Simulation summary

Within PBEsol + defect scattering theory, a H interstitial in TiSi<sub>2</sub> (titanium disilicide) in Fddd (with a the shortest axis and c the longest) (remark: not checked against measurements) is found to have an average residual resistivity per at.% over crystal directions, dilute limit of 1.08 μΩ cm per at.%.